Computed values

* 5-layer-thick WSe<sub>2</sub> film stacked AbA-BaB-AcA-CbC-BcB, stacking notation starts at the bottom, capitals mark anions: r2SCAN+rVV10 (remark: not checked against measurements) conduction band minimum relative to the vacuum above (at 0.53 of the way from Γ to K) -3.888 eV, share of the conduction band minimum on layer 1 from the bottom 22 %, share of the conduction band minimum on layer 2 from the bottom 41 %, share of the conduction band minimum on layer 3 from the bottom 24 %, share of the conduction band minimum on layer 4 from the bottom 10 %, share of the conduction band minimum on layer 5 from the bottom 3 %
* clean (100) surface of tungsten, one impact of a neutral 15 eV He atom, normal incidence, impact parameters 1.18 Å to top-layer W and 1.37 Å to W at depth 1.5 Å, slab at 0 K, depth measured from the topmost host atom, positive inward: r2SCAN molecular dynamics (remark: one trajectory, not a mean) depth of the projectile (at 16.3 fs) 0.38 Å, depth of the projectile (at 19.5 fs) 0.80 Å, depth of the projectile (at 29 fs) 1.90 Å, depth of the projectile (at 53.7 fs) 0.95 Å, depth of the projectile (at 118.7 fs) 1.88 Å, depth of the projectile (at 177.1 fs) 2.17 Å
* InAs (indium arsenide), H<sub>As</sub> center, 1×10²⁰ cm⁻³ defects in the +2 charge state, H displaced on relaxation into an interstitial–vacancy-like pair, without phonon–carrier scattering: r2SCAN + T-matrix and Boltzmann transport (remark: this method missed its lab check on dopants that give free carriers; the defect's scattering is probably a little low; the host's gap nearly or wholly closes in this functional) reduction of the lattice thermal conductivity at 300 K 65 %, added thermal resistivity at 300 K 77 m K/kW
* ZnInGaO<sub>4</sub> (zinc indium gallium oxide) (space group No. 160), Re<sub>In</sub> center: HSE06 hybrid DFT zero phonon line (electron capture at charge +2) 1.55 eV, relaxation energy (electron capture at charge +2) 0.94 eV, mean phonon energy (electron capture at charge +2) 73 meV, lower bound on the Huang Rhys factor (electron capture at charge +2) 12.8, classical barrier to nonradiative capture (electron capture at charge +2) 0.10 eV
* the gas-phase dissociation La(NH2) → La + NH2: B2GP-PLYP-D3(BJ)//ωB97X-D3(BJ) (remark: not checked against measurements; spin-contaminated; an atom's spin-orbit lowering may be too small) bond dissociation energy at 0 K 4.09 eV
* clean (100)-oriented TiN surface, surface Ti atom (bonded to 5 N, and to O of the adsorbate; 0.1 Å below the adsorbate-free surface's top heavy atom) beside intact adsorbed EtOH, adsorbate coverage of 0.86 per nm²: r2SCAN+rVV10 shortest bond length Ti-N 2.06 Å, longest bond length Ti-N 2.15 Å, bond length Ti-O (to the adsorbate) 2.29 Å
* amorphous mixed oxide of indium, gallium and zinc in the atomic proportions 1:3:6, O atom (bonded to 1 In, 1 Ga and 1 Zn; 3.08 Å from the defect) at interstitial H (charge +1; as a hydroxyl; nearest metals Ga at 2.4 Å, In at 2.6 Å, In at 2.6 Å, Zn at 2.7 Å and Zn at 2.9 Å): r2SCAN meta-GGA (remark: not checked against measurements; a learned potential made the glass; without the cell's charged background, about 0.2 eV higher per unit of positive charge; with the core hole its sign may differ) initial-state O 1s binding-energy shift (relative to its element's mean in the defect-free film) -0.16 eV, initial-state O 1s binding-energy shift (relative to the same atom without the defect) 0.09 eV
* one He atom on free-standing monolayer 1H-WSe2 with two Se vacancies, one in each face and as close as they can be: transition-state theory on RPBE-D3(0) on r2SCAN+rVV10 geometries (remark: not checked against measurements; bonds of the sheet break open; rough, by a factor of ten or more; no tunnelling) log10 of the rate of crossing the barrier through the sheet in s⁻¹ (per opening, from the gas at 1 bar, 25 °C) -67.9, log10 of the rate of crossing the barrier through the sheet in s⁻¹ (per opening, from the gas at 1 bar, 400 °C) -26.4
* GaAs (gallium arsenide), Re<sub>Ga</sub> center: r2SCAN with HSE06 band edges zero phonon line (electron capture at charge +1) 1.09 eV, relaxation energy (electron capture at charge +1) 0.11 eV, mean phonon energy (electron capture at charge +1) 25 meV, lower bound on the Huang Rhys factor (electron capture at charge +1) 4.6, classical barrier to nonradiative capture (electron capture at charge +1) 2.05 eV, emission width at 300 K (electron capture at charge +1) 0.19 eV
* diamond cubic Si (space group Fd-3m), interstitial Rh, net spin 2 μB at charge +1 and 1 μB at charge 0: r2SCAN + one-dimensional multiphonon theory with HSE06 coupling (remark: such values missed their lab check badly, and real capture can be far faster) direct multiphonon capture cross-section at 300 K (hole capture at charge 0) 4e-15 cm²
* reaction Mo((CH3)3CN)2(N(CH3)2)2(g) + Si2H6(g) → MoSi2(s) + 2 CH3C(CH2)CH3(g) + 2 CH3NCH2(g) + 5 H2(g) + N2(g): r2SCAN+rVV10//rev-vdW-DF2 (remark: this method missed its lab check, putting depositions too far uphill) electronic reaction energy 2.41 eV, reaction free energy with each gas at 1 bar (200 °C) -3.54 eV, reaction free energy with each gas at 1 bar (300 °C) -4.59 eV, reaction free energy with each gas at 1 bar (400 °C) -5.66 eV
* reaction CH3C(CH3)CHC(CH3)CH3* → Hdmpd* + H* on Ru(10-11), Hdmpd: 2,4-dimethyl-1,3-pentadiene: r2SCAN+rVV10//rev-vdW-DF2 (remark: the same calculation in rev-vdW-DF2 missed its lab check) activation barrier from the adsorbed reactant 0.22 eV
* amorphous TiO<sub>2</sub> with 4.1 OH per 100 Å² of surface, MoO2Cl2 adsorbed on a full inhibitor layer of (dimethylamino)trimethylsilane (bound by SiMe3(NMe2) + H* → SiC3H9* + C2H7N; 3.4 per nm²), less one molecule per cell,, 1.46 nm² of surface per supercell: r2SCAN+rVV10 (remark: one patch of a glass that a learned potential made) shortest distance from the molecule's Cl to the surface's Ti 2.67 Å, shortest distance from the molecule's Mo to the surface's O 2.13 Å, height of the precursor's Mo above the undisturbed layer's top heavy atom -1.1 Å, net Bader charge of the adsorbed molecule -0.08 e
* perovskite SrTiO<sub>3</sub> with 1 substitutional Ga_Ti and 1 interstitial H in 8 formula units, lowest-energy config. found, stress = 0, SG P1, pseudocubic a ≤ b ≤ c, single domain, 0 K, const. strain: GGA-PBEsol (remark: the same calculation in r2SCAN+rVV10 missed its lab check; functionals disagree on whether it's polar; seems to include a switch that may be irreversible; the cell is polar, so this may be a frozen ferroelectric's response; omits the quantum motion that keeps real SrTiO3 non-polar) permittivity between fields of ±1 MV/cm (along c) 177, polarization induced by 1 MV/cm (along c, in the stiffer sense) 10.66 μC/cm², energy density stored at 1 MV/cm (along c, in the stiffer sense) 4.22 J/cm³, polarization induced by 1 MV/cm (along c, in the softer sense) 20.48 μC/cm², energy density stored at 1 MV/cm (along c, in the softer sense) 4.38 J/cm³
* the gas-phase dissociative ionization e⁻ + PbMe4 → PbMe3 + CH3⁺ + 2 e⁻: r2SCAN-D4//ωB97X-D3(BJ) (remark: not checked against measurements) thermochemical threshold energy at 0 K 12.29 eV
* T-phase (P42/nmc) ZrO<sub>2</sub> (110) film with 3 layers of metal ions and vacuum on both sides, indexed with a = 3.6 Å, b = 3.6 Å, c = 5.2 Å, no adsorbates: r2SCAN+rVV10 (remark: not checked against measurements; the film left that phase as it relaxed, and what it became depends on the search) spacing between cation layers 1 and 2 (counted from the surface, mean of both faces) 2.712 Å